formula	space group	system	functional	result
Cr3Si-type Mo₃Os(100) surface	-	slab: large	the study of adsorption in BEEF-vdW (on RPBE's structures)	BEEF-vdW ensemble uncertainty in the N adsorption energy 0.32 eV; BEEF-vdW ensemble uncertainty in the O adsorption energy 0.18 eV; BEEF-vdW error estimate for the adsorption energy of nitrogen relative to that of oxygen 0.37 eV
Fe3Ru	Fm-3m	(110) surface, slab: large	the study of adsorption in BEEF-vdW (on RPBE's structures)	BEEF-vdW ensemble uncertainty in the N adsorption energy 0.26 eV; BEEF-vdW ensemble uncertainty in the O adsorption energy 0.21 eV; BEEF-vdW error estimate for the adsorption energy of nitrogen relative to that of oxygen 0.22 eV
TaWB₂(210) surface	P2₁/m	-	the study of adsorption in BEEF-vdW (on RPBE's structures)	BEEF-vdW ensemble uncertainty in the N adsorption energy 0.18 eV
CoNb₁₁As₄Te₁₂(001) surface	Pm	slab: large	the study of adsorption in BEEF-vdW (on RPBE's structures)	BEEF-vdW ensemble uncertainty in the N adsorption energy 0.19 eV